DFT results

We ran PBE on CeYCu2Zn2P4 [Pm] (1 + 1 superlattice) and found that its net magnetization is 0.09 Bohr magnetons per atom.
We ran LDA on VSnSe2S2 [P3m1, trigonal] (superlattice with a 2 + 2 repeat) and found that its net magnetization is 0.17 Bohr magnetons per atom.
We ran PBE on VGeO4 [Cmmm, orthorhombic] (superlattice with a 1 + 1 repeat) and found that its net magnetization is 0.16 Bohr magnetons per atom.
When a 2D sheet of VS2 (bilayer, 0° twist, S at the hollow site) is calculated with PBE+D3(BJ), the net magnetization is 0.29 Bohr magnetons per atom.
When IrPt2Cu3 [P3m1, trigonal] is calculated with PBEsol, the net magnetization is 0.07 Bohr magnetons per atom.
We ran PBEsol on IrNiCu2 [P3m1, trigonal] and found that its net magnetization is 0.24 Bohr magnetons per atom.
We ran RPBE on YNiCo [Imma, orthorhombic] and found that its net magnetization is 0.29 Bohr magnetons per atom.
We ran PBEsol on FePdNiPt [P4/mmm] (1 + 1 superlattice) and found that its net magnetization is 1.14 Bohr magnetons per atom.